## RbVN$_{2}$ in Fd-3m, neutral missing vanadium atom, calculated in a cell of 32 atoms
r2SCAN+D3(BJ) results
theoretical largest spacing between adjacent energy levels near the Fermi level: 0.722 eV
theoretical HOMO-LUMO gap: 0.000 eV

## Zr$_{4}$V$_{4}$RuNi$_{3}$ in Amm2
r2SCAN results
a-axis lattice constant: 8.221 angstrom
length of lattice vector b: 5.136 angstrom
length of lattice vector c: 8.787 angstrom

## AgCl4 in C2/m
vdW-DF-cx results
average volume per atom: 28.8 Å^3/atom

## Au$_{4}$CuSn$_{3}$ in P-6m2, Cd atom occupying a Cu lattice site, 1 in every 4 substituted
PBEsol results
substitution energy E$_{sub}$: -1.00 eV

## Pb2SeTe in Pmm2
PBEsol results
average volume per atom: 31.3 Å^3/atom

## Co$_{6}$Al$_{5}$Ge in Cmmm
PET-OMat-S (machine-learned potential) results
G$_{H}$: 74.75 GPa
isotropic Young's modulus in the Voigt–Reuss–Hill (VRH) scheme: 196.1 GPa
Poisson's ratio from the Hill-averaged bulk and shear moduli: 0.312
longitudinal wave velocity of the polycrystalline aggregate: 6.404 km s⁻¹
polycrystalline transverse sound velocity: 3.350 km s⁻¹
elastic-constant Debye temperature T$_{D}$: 492.1 K

## HfZrTaSi$_{6}$ in P2, neutral missing Zr atom, calculated in a cell of 36 atoms
TASK results
electronic density of states near the Fermi level (within about 0.4 eV): 0.288 states/eV per atom

## MnRhP(001) surface in Pnma, 7.0 Å thick
r2SCAN results
electronic density of states near the Fermi level (within about 0.2 eV): 0.495 states/eV per atom
spin polarization ratio near the Fermi energy: -7.44 %
largest local spin magnetic moment μ$_{spin}$: 4.054 μ_B

## Ti$_{2}$TaSn in P4$_{2}$/mmc, neutral missing Sn atom, pure-element reservoirs, 32-atom supercell
PBEsol results
energy of formation: 4.39 eV

## SrWGaO$_{5}$(010) surface in C2/c, 9.1 Å thick
HISS results
theoretical minimum vertical band gap: 3.202 eV

## ScHf2Si2 in P4/mbm, (100) surface, 14.0 Å film
LDA results
electronic density of states near the Fermi level (within about 0.2 eV): 1.123 states/eV per atom

## Li2AuSn2 in Fddd, Ag substituting for Au, 1 in 6
PBEsol results
electronic density of states near the Fermi level (within about 0.4 eV): 0.253 states/eV per atom

## GaGe$_{2}$Sb in I-42d, neutral antisite Ga on the Ge sublattice, calculated in a cell of 32 atoms
r2SCAN results
electronic density of states near the Fermi level (within about 0.4 eV): 0.126 states/eV per atom

## Pb$_{8}$S$_{7}$Se in Cmmm, P atom occupying a S lattice site (site 2 of 3), 1 in every 14 substituted
r2SCAN results
substitution energy E$_{sub}$: 1.99 eV

## Hf$_{3}$RhAu$_{2}$Al$_{3}$ in P-62m
PET-MAD-S 1.6 (machine-learned potential) results
remark: without LO-TO splitting
highest Γ-point phonon frequency: 365 1/cm

## AuIn$_{2}$ in Fm-3m, Hg atom occupying an In lattice site, 1 in every 16 substituted
LDA results
electronic density of states near the Fermi level (within about 0.4 eV): 0.343 states/eV per atom

## WSi2C3 in Imm2
HISS results
theoretical band gap: 0.00 eV

## HfTaAl$_{4}$ in F-43m, neutral antisite Al on the Ta sublattice, calculated in a cell of 24 atoms
LAK results
electronic density of states near the Fermi level (within about 0.4 eV): 0.420 states/eV per atom

## HfSnS$_{3}$Te in P3m1
HSE03 results
remark: doubtful
electronic density of states near the Fermi level (within about 0.4 eV): 0.183 states/eV per atom

## Mg$_{3}$Y$_{4}$Ru$_{2}$ in P2/m
r2SCAN results
ΔH$_{f}$: -0.22 eV atom⁻¹

## Ge$_{6}$As$_{4}$SbP in Cm
LDA results
remark: doubtful: it includes the strain energy of another functional's geometry
ΔH$_{f}$: 0.02 eV atom⁻¹

## BaSr$_{2}$In$_{3}$, slab cut parallel to the (101) plane, thickness ≈ 8 Å, indexed as {310} in the underlying cubic cell
HSE12s results
electronic density of states near the Fermi level (within about 0.2 eV): 0.548 states/eV per atom

## RuCd$_{2}$C$_{6}$N$_{6}$ in P-31m, As atom occupying a N lattice site, 1 in every 18 substituted
evGW@r2SCAN results
theoretical largest spacing between adjacent energy levels near the Fermi level: 4.256 eV
theoretical HOMO-LUMO gap: 4.256 eV

## Y$_{3}$RhIn$_{2}$Al$_{3}$ in P31m, Si atom occupying an Al lattice site, 1 in every 9 substituted
HSE06 results
electronic density of states near the Fermi level (within about 0.4 eV): 0.274 states/eV per atom